Relaxed structures from a DFT study of Ga on As's site at the As core of the Lomer edge dislocation in GaAs (F-43m)

They can include metastable forms and reference structures, such as a clean host or a free molecule. Learned potentials proposed many of the starting structures, and made any amorphous part.

The defect in the dipole's cell (As279Ga281), relaxed in r2SCAN:
560
Lattice="19.9079 -20.1493 -2.0116 19.9108 20.1493 1.9971 0 0 16.0337" pbc="T T T"
Ga 19.949 -18.005 -0.008
As 22.044 -16.568 -0.009
As 18.078 -16.507 -0.008
Ga 20.437 -12.253 -0.008
Ga 24.423 -12.296 -0.01
Ga 16.543 -12.144 -0.007
Ga 12.63 -11.979 -0.006
As 26.51 -10.898 -0.011
As 18.53 -10.756 -0.007
As 22.452 -10.816 -0.01
As 10.615 -10.674 -0.005
As 14.638 -10.678 -0.006
Ga 8.633 -6.676 -0.004
Ga 12.598 -6.675 -0.006
Ga 28.066 -6.714 -0.012
Ga 16.498 -6.566 -0.007
Ga 20.362 -6.483 -0.009
Ga 24.345 -6.483 -0.01
Ga 32.555 -6.436 -0.012
As 10.615 -5.364 -0.005
As 6.728 -5.225 -0.004
As 14.504 -5.225 -0.005
As 18.355 -5.037 -0.008
As 22.307 -5.022 -0.009
As 34.698 -4.984 -0.014
As 26.332 -4.947 -0.011
Ga 30.925 -4.583 -0.011
Ga 9.398 -1.241 -0.005
Ga 11.833 -1.242 -0.004
Ga 5.553 -0.826 -0.002
Ga 15.678 -0.825 -0.007
Ga 1.541 -0.745 -0.002
Ga 19.69 -0.742 -0.008
Ga 23.726 -0.691 -0.009
Ga 37.326 -0.697 -0.015
Ga 27.799 -0.614 -0.011
Ga 33.253 -0.623 -0.013
As 19.557 -19.405 1.997
Ga 18.292 -15.094 1.996
Ga 22.255 -15.147 1.995
As 20.33 -13.673 1.996
As 24.345 -13.744 1.996
As 16.475 -13.519 1.998
Ga 18.527 -9.363 1.997
Ga 22.446 -9.373 1.995
Ga 26.468 -9.436 2.011
Ga 10.615 -9.331 1.999
Ga 14.626 -9.333 1.997
As 8.606 -8.017 2
As 12.624 -8.017 1.998
As 16.578 -7.933 1.998
As 20.468 -7.901 1.998
As 24.459 -7.934 2
Ga 10.615 -4.032 1.999
Ga 6.845 -3.865 2
Ga 14.387 -3.865 1.999
Ga 18.159 -3.626 1.998
Ga 22.127 -3.592 2.001
Ga 26.224 -3.493 2.031
Ga 34.832 -3.513 1.985
Ga 30.488 -3.323 2.015
As 8.792 -2.514 1.999
As 12.44 -2.516 2
As 5.122 -2.216 2.002
As 16.11 -2.216 1.997
As 20.046 -2.148 1.997
As 24.052 -2.115 1.995
As 36.998 -2.117 1.989
As 28.195 -1.983 2.021
As 32.853 -1.995 2.015
Ga 8.183 1.905 2.001
Ga 13.052 1.905 1.998
Ga 4.053 2.094 2.003
Ga 17.18 2.096 1.997
Ga 21.191 2.147 1.996
Ga 25.121 2.216 1.996
Ga 35.93 2.212 1.99
Ga 28.795 2.68 1.992
Ga 32.257 2.678 1.99
As 10.617 3.1 2
As 6.24 3.462 2.001
As 14.994 3.462 1.998
As 19.097 3.581 1.997
As 23.062 3.643 1.996
As 26.772 3.933 1.994
As 34.28 3.931 1.991
As 30.527 4.278 1.992
Ga 8.603 7.7 2
Ga 12.649 7.701 1.999
Ga 16.715 7.857 1.998
Ga 20.701 7.9 1.996
Ga 24.596 8.007 1.994
Ga 28.511 8.171 1.993
As 10.622 9.218 2
As 14.637 9.254 1.999
As 18.688 9.335 1.997
As 22.61 9.395 1.995
As 26.503 9.471 1.994
Ga 24.646 13.583 1.994
Ga 16.771 13.68 1.998
Ga 20.779 13.67 1.996
As 18.831 15.121 1.996
As 22.789 15.111 1.995
As 28.514 -7.916 2.054
Ga 19.95 -18.005 4.001
As 22.044 -16.568 4
As 18.081 -16.504 4.003
Ga 20.439 -12.25 4
Ga 24.423 -12.296 4.002
Ga 16.543 -12.142 4.001
Ga 12.63 -11.977 4.002
As 26.508 -10.904 4.017
As 18.531 -10.755 4.002
As 22.453 -10.814 4.001
As 10.615 -10.672 4.003
As 14.638 -10.677 4.002
Ga 8.632 -6.676 4.005
Ga 12.597 -6.676 4.003
Ga 16.497 -6.565 4.003
Ga 20.365 -6.476 4.002
Ga 24.373 -6.468 4.006
Ga 32.572 -6.377 3.993
Ga 28.477 -6.335 4.031
As 10.614 -5.363 4.004
As 6.726 -5.225 4.004
As 14.503 -5.226 4.003
As 18.354 -5.038 4.001
As 22.316 -5.028 4.002
As 26.348 -4.971 4.011
As 34.689 -4.976 3.99
As 30.525 -4.83 4.019
Ga 9.399 -1.241 4.004
Ga 11.833 -1.242 4.004
Ga 5.553 -0.826 4.007
Ga 15.678 -0.824 4.002
Ga 1.541 -0.745 4.008
Ga 19.689 -0.742 4.002
Ga 23.724 -0.692 4.002
Ga 37.326 -0.698 3.994
Ga 27.782 -0.593 4.01
Ga 33.271 -0.601 4
As 7.75 0.526 4.006
As 13.481 0.525 4.002
As 3.678 0.692 4.008
As 17.553 0.693 4.001
As 21.582 0.746 4
As 25.602 0.839 4.008
As 35.45 0.838 4.003
As 29.282 1.347 4
As 31.771 1.343 3.997
Ga 10.621 4.623 4.005
Ga 6.402 4.902 4.006
Ga 14.836 4.903 4.003
Ga 18.886 5.005 4.001
Ga 22.848 5.058 4
Ga 26.68 5.306 3.998
Ga 34.371 5.304 3.995
Ga 30.526 5.577 3.996
As 8.582 6.203 4.006
As 12.655 6.203 4.006
As 16.798 6.405 4.003
As 20.811 6.478 4.001
As 24.665 6.631 3.998
As 28.516 6.838 3.997
As 32.536 6.838 3.995
Ga 10.661 10.713 4.002
Ga 14.653 10.731 4.016
Ga 18.687 10.781 4.002
Ga 22.611 10.788 3.999
Ga 26.515 10.816 3.998
As 12.656 12.24 4.014
As 16.677 12.215 4.002
As 20.671 12.248 4.001
As 24.563 12.216 3.998
Ga 22.983 16.522 4
Ga 19.015 16.553 4.001
As 21.096 18 4
As 19.552 -19.406 6.004
Ga 18.296 -15.088 6.004
Ga 22.256 -15.146 6.004
As 20.333 -13.67 6.005
As 24.346 -13.744 6.007
As 16.476 -13.518 6.006
Ga 18.529 -9.362 6.006
Ga 22.453 -9.367 6.005
Ga 26.501 -9.392 6.007
Ga 10.615 -9.332 6.008
Ga 14.626 -9.333 6.006
As 8.605 -8.017 6.009
As 12.623 -8.017 6.007
As 16.578 -7.934 6.006
As 20.47 -7.901 6.005
As 24.463 -7.931 6.006
As 28.513 -7.878 6.002
Ga 10.615 -4.032 6.008
Ga 6.844 -3.865 6.009
Ga 14.386 -3.865 6.007
Ga 18.16 -3.626 6.005
Ga 22.13 -3.593 6.006
Ga 26.223 -3.505 6.011
Ga 34.823 -3.523 5.997
Ga 30.527 -3.362 6.015
As 8.791 -2.514 6.008
As 12.439 -2.516 6.009
As 5.119 -2.217 6.01
As 16.11 -2.216 6.006
As 20.047 -2.149 6.005
As 24.056 -2.113 6.005
As 36.988 -2.119 5.997
As 28.219 -2.011 6.002
As 32.831 -2.015 5.997
Ga 8.183 1.905 6.01
Ga 13.051 1.905 6.007
Ga 4.053 2.094 6.012
Ga 17.18 2.096 6.006
Ga 21.191 2.148 6.005
Ga 25.117 2.22 6.01
Ga 35.935 2.218 6.005
Ga 28.794 2.686 6.001
Ga 32.258 2.682 5.998
As 10.617 3.1 6.009
As 6.24 3.462 6.011
As 14.994 3.462 6.008
As 19.097 3.582 6.006
As 23.06 3.646 6.007
As 26.77 3.936 6.003
As 34.282 3.934 6.001
As 30.528 4.282 6.002
Ga 8.607 7.705 6.011
Ga 12.641 7.707 6.011
Ga 16.718 7.854 6.011
Ga 20.701 7.901 6.004
Ga 24.597 8.008 6.003
Ga 28.511 8.172 6.001
As 10.619 9.23 6.016
As 14.64 9.246 6.017
As 18.688 9.335 6.006
As 22.61 9.395 6.003
As 26.503 9.471 6.002
Ga 24.643 13.584 6.003
Ga 16.758 13.679 6.005
Ga 20.771 13.672 6.005
As 18.82 15.12 6.004
As 22.785 15.11 6.004
Ga 19.949 -18.006 8.007
As 22.043 -16.57 8.007
As 18.08 -16.504 8.005
Ga 24.431 -12.286 8.007
Ga 20.44 -12.249 8.009
Ga 16.543 -12.142 8.01
Ga 12.63 -11.977 8.012
As 26.512 -10.888 8.006
As 18.531 -10.755 8.01
As 22.454 -10.813 8.008
As 10.615 -10.673 8.013
As 14.638 -10.678 8.011
Ga 8.632 -6.676 8.013
Ga 12.597 -6.676 8.011
Ga 16.497 -6.565 8.011
Ga 20.367 -6.476 8.008
Ga 24.379 -6.464 8.007
Ga 28.476 -6.373 8.006
Ga 32.581 -6.381 8.005
As 10.614 -5.364 8.012
As 6.726 -5.225 8.013
As 14.503 -5.226 8.011
As 18.355 -5.039 8.009
As 22.317 -5.027 8.008
As 26.358 -4.973 8.006
As 34.691 -4.977 8.004
As 30.528 -4.854 8.006
Ga 9.398 -1.241 8.012
Ga 11.832 -1.241 8.012
Ga 5.551 -0.826 8.014
Ga 15.678 -0.825 8.01
Ga 1.537 -0.746 8.015
Ga 19.691 -0.742 8.009
Ga 23.726 -0.691 8.007
Ga 37.319 -0.701 8.002
Ga 27.813 -0.615 8.006
Ga 33.235 -0.621 8.004
As 7.748 0.525 8.014
As 13.482 0.525 8.011
As 3.675 0.691 8.015
As 17.554 0.692 8.009
As 21.584 0.746 8.008
As 25.617 0.827 8.008
As 35.433 0.824 8.002
As 29.282 1.347 8.005
As 31.77 1.345 8.004
Ga 10.62 4.625 8.014
Ga 6.403 4.904 8.014
Ga 14.834 4.904 8.012
Ga 18.887 5.004 8.011
Ga 22.845 5.062 8.009
Ga 26.681 5.309 8.006
Ga 34.37 5.308 8.003
Ga 30.527 5.582 8.005
As 8.583 6.205 8.016
As 12.653 6.205 8.015
As 16.798 6.403 8.014
As 20.809 6.48 8.009
As 24.665 6.632 8.007
As 28.516 6.84 8.006
As 32.536 6.841 8.004
Ga 10.625 10.747 8.014
Ga 14.643 10.75 8.012
Ga 18.685 10.781 8.01
Ga 22.61 10.789 8.008
Ga 26.514 10.816 8.007
As 16.676 12.218 8.01
As 20.669 12.248 8.009
As 24.563 12.216 8.007
As 12.634 12.271 8.01
Ga 22.979 16.522 8.008
Ga 19.007 16.551 8.009
As 21.091 17.999 8.008
As 19.557 -19.405 10.012
Ga 18.292 -15.094 10.012
Ga 22.254 -15.147 10.01
As 20.329 -13.673 10.012
As 24.344 -13.745 10.007
As 16.475 -13.519 10.014
Ga 18.528 -9.362 10.014
Ga 22.453 -9.367 10.01
Ga 26.501 -9.392 10.005
Ga 10.614 -9.331 10.017
Ga 14.626 -9.333 10.015
As 8.605 -8.017 10.018
As 12.623 -8.017 10.016
As 16.578 -7.934 10.015
As 20.469 -7.901 10.012
As 24.463 -7.931 10.008
As 28.513 -7.878 10.009
Ga 10.615 -4.032 10.016
Ga 6.844 -3.865 10.017
Ga 14.386 -3.865 10.015
Ga 18.16 -3.626 10.012
Ga 22.13 -3.593 10.01
Ga 26.223 -3.505 10.001
Ga 34.823 -3.523 10.011
Ga 30.527 -3.361 9.996
As 8.791 -2.514 10.016
As 12.439 -2.516 10.017
As 5.119 -2.217 10.019
As 16.11 -2.216 10.014
As 20.047 -2.149 10.013
As 24.056 -2.113 10.01
As 36.988 -2.119 10.007
As 28.219 -2.01 10.011
As 32.831 -2.015 10.011
Ga 8.183 1.904 10.018
Ga 13.051 1.905 10.015
Ga 4.053 2.094 10.019
Ga 17.18 2.095 10.013
Ga 21.191 2.146 10.012
Ga 25.118 2.22 10.006
Ga 35.934 2.218 9.998
Ga 28.795 2.685 10.01
Ga 32.258 2.682 10.01
As 10.616 3.099 10.016
As 6.24 3.462 10.018
As 14.993 3.461 10.015
As 19.098 3.579 10.014
As 23.06 3.646 10.01
As 26.77 3.936 10.009
As 34.282 3.934 10.007
As 30.527 4.282 10.008
Ga 8.603 7.715 10.017
Ga 12.637 7.713 10.016
Ga 16.712 7.861 10.015
Ga 20.7 7.902 10.014
Ga 24.596 8.008 10.012
Ga 28.51 8.172 10.011
As 10.618 9.239 10.017
As 14.632 9.26 10.016
As 18.686 9.336 10.015
As 22.609 9.396 10.012
As 26.502 9.471 10.011
Ga 24.643 13.584 10.011
Ga 16.76 13.678 10.015
Ga 20.771 13.672 10.013
As 18.82 15.12 10.014
As 22.784 15.11 10.012
Ga 19.949 -18.005 12.016
As 22.044 -16.568 12.015
As 18.078 -16.507 12.017
Ga 20.437 -12.252 12.016
Ga 24.422 -12.297 12.011
Ga 16.543 -12.144 12.018
Ga 12.63 -11.979 12.02
As 26.507 -10.906 11.995
As 18.53 -10.756 12.018
As 22.452 -10.815 12.013
As 10.615 -10.673 12.021
As 14.637 -10.678 12.019
Ga 8.632 -6.676 12.022
Ga 12.597 -6.676 12.02
Ga 16.496 -6.565 12.019
Ga 20.365 -6.476 12.015
Ga 24.373 -6.468 12.008
Ga 32.572 -6.377 12.016
Ga 28.475 -6.335 11.98
As 10.614 -5.363 12.021
As 6.726 -5.225 12.021
As 14.503 -5.226 12.02
As 18.354 -5.038 12.017
As 22.315 -5.028 12.014
As 26.347 -4.972 12.002
As 34.689 -4.975 12.018
As 30.524 -4.83 11.992
Ga 9.398 -1.241 12.02
Ga 11.832 -1.242 12.021
Ga 5.553 -0.826 12.023
Ga 15.677 -0.825 12.018
Ga 1.54 -0.744 12.023
Ga 19.689 -0.742 12.016
Ga 23.723 -0.692 12.013
Ga 37.325 -0.697 12.01
Ga 27.782 -0.593 12.003
Ga 33.271 -0.6 12.006
As 7.75 0.525 12.022
As 13.481 0.525 12.019
As 3.677 0.692 12.023
As 17.553 0.692 12.017
As 21.582 0.745 12.017
As 25.602 0.839 12.008
As 35.449 0.838 12.001
As 29.282 1.346 12.011
As 31.772 1.343 12.011
Ga 10.62 4.625 12.019
Ga 6.403 4.904 12.021
Ga 14.834 4.904 12.018
Ga 18.887 5.003 12.016
Ga 22.848 5.058 12.016
Ga 26.68 5.306 12.015
Ga 34.371 5.304 12.012
Ga 30.526 5.578 12.014
As 8.582 6.205 12.018
As 12.653 6.205 12.018
As 16.799 6.403 12.015
As 20.811 6.478 12.017
As 24.665 6.631 12.015
As 28.516 6.838 12.014
As 32.536 6.838 12.013
Ga 10.624 10.747 12.019
Ga 14.643 10.75 12.02
Ga 18.685 10.782 12.019
Ga 22.61 10.789 12.016
Ga 26.514 10.816 12.015
As 16.676 12.218 12.02
As 20.669 12.248 12.017
As 24.562 12.216 12.015
As 12.634 12.271 12.022
Ga 22.979 16.522 12.017
Ga 19.007 16.552 12.019
As 21.091 17.999 12.017
As 19.557 -19.404 14.021
Ga 18.292 -15.094 14.021
Ga 22.254 -15.147 14.02
As 20.329 -13.673 14.02
As 24.345 -13.744 14.018
As 16.475 -13.52 14.023
Ga 18.527 -9.364 14.022
Ga 22.445 -9.374 14.018
Ga 26.467 -9.437 14
Ga 10.615 -9.332 14.025
Ga 14.625 -9.334 14.023
As 8.606 -8.017 14.026
As 12.623 -8.017 14.024
As 16.577 -7.934 14.023
As 20.467 -7.902 14.019
As 24.458 -7.934 14.013
As 28.512 -7.917 13.957
Ga 10.615 -4.032 14.025
Ga 6.845 -3.865 14.025
Ga 14.386 -3.865 14.024
Ga 18.159 -3.626 14.02
Ga 22.126 -3.592 14.014
Ga 26.223 -3.492 13.981
Ga 34.831 -3.512 14.022
Ga 30.487 -3.323 13.995
As 8.791 -2.514 14.024
As 12.439 -2.515 14.025
As 5.121 -2.216 14.027
As 16.11 -2.216 14.022
As 20.045 -2.148 14.021
As 24.051 -2.115 14.02
As 36.997 -2.117 14.015
As 28.194 -1.984 13.992
As 32.852 -1.995 13.992
Ga 8.183 1.905 14.026
Ga 13.051 1.905 14.023
Ga 4.053 2.094 14.027
Ga 17.18 2.095 14.021
Ga 21.191 2.147 14.02
Ga 25.121 2.216 14.02
Ga 35.93 2.212 14.015
Ga 28.795 2.68 14.019
Ga 32.257 2.678 14.018
As 10.617 3.1 14.024
As 6.24 3.462 14.025
As 14.994 3.462 14.022
As 19.097 3.581 14.022
As 23.062 3.643 14.021
As 26.772 3.933 14.019
As 34.28 3.932 14.016
As 30.527 4.278 14.018
Ga 8.606 7.704 14.023
Ga 12.641 7.707 14.021
Ga 16.717 7.854 14.018
Ga 20.701 7.9 14.021
Ga 24.597 8.007 14.02
Ga 28.511 8.171 14.019
As 10.619 9.23 14.018
As 14.64 9.246 14.015
As 18.688 9.334 14.022
As 22.61 9.395 14.02
As 26.503 9.471 14.019
Ga 24.643 13.585 14.019
Ga 16.757 13.679 14.025
Ga 20.77 13.673 14.022
As 18.82 15.12 14.023
As 22.784 15.11 14.021
As 7.75 0.526 16.03
As 13.481 0.525 16.027
As 3.678 0.692 16.032
As 17.554 0.692 16.026
As 21.583 0.745 16.025
As 25.612 0.83 16.025
As 35.44 0.827 16.019
As 29.283 1.34 16.022
As 31.773 1.337 16.021
Ga 10.621 4.623 16.029
Ga 6.402 4.902 16.03
Ga 14.836 4.903 16.026
Ga 18.886 5.005 16.026
Ga 22.847 5.058 16.025
Ga 26.681 5.305 16.023
Ga 34.37 5.303 16.02
Ga 30.526 5.577 16.022
As 8.582 6.203 16.028
As 12.655 6.203 16.026
As 16.798 6.405 16.026
As 20.811 6.478 16.026
As 24.665 6.63 16.024
As 28.516 6.837 16.023
As 32.536 6.837 16.021
Ga 10.659 10.713 16.032
Ga 14.652 10.731 16.016
Ga 18.686 10.781 16.026
Ga 22.611 10.788 16.024
Ga 26.514 10.816 16.023
As 12.655 12.241 16.018
As 16.677 12.215 16.028
As 20.67 12.248 16.025
As 24.563 12.216 16.023
Ga 22.982 16.522 16.025
Ga 19.014 16.553 16.027
As 21.095 18 16.025
